Calculated properties

Rh on Mo's site in free-standing monolayer 2H-MoS2 by HSE06 (remark: such sites, shapes and spins missed their lab check) => total spin magnetization for charge state 0 1 Bohr magnetons, d(Rh–S) to the nearest neighbour at q = 0 2.27 Å, net Bader charge of Rh in the 0 charge state 0.34 e, total spin magnetization for charge state -1 0.0 Bohr magnetons, d(Rh–S) to the nearest neighbour at q = -1 2.27 Å, net Bader charge of Rh in the -1 charge state 0.34 e
clean W(110), reaction Zr(NMe2)4 → C8H23N4Zr* + H* (by C-H scission; Zr(NMe2)4 = tetrakis(dimethylamido)zirconium) at a full inhibitor layer of bis(dimethylamino)dimethylsilane (bound by SiMe2(NMe2)2 → SiC4H12N* + C2H6N*; 1.3 per nm²), A = 1.48 nm², P = 10 Pa by transition-state theory on r²SCAN+rVV10 (remark: not checked against measurements; assumes that the H is carried off; other bonds change too; with estimated vibrations) => lg(r_net / s⁻¹) per site, competing pathways excluded, T = 150 °C -14.2, lg(r_net / s⁻¹) per site, competing pathways excluded, T = 250 °C -12.9, lg(r_net / s⁻¹) per site, competing pathways excluded, T = 350 °C -11.9